Y3BiO7 (Cmcm) was studied in r2SCAN, where its closest Bi–O contact distance equals 2.07 angstrom and its closest Y–O contact distance equals 2.22 angstrom.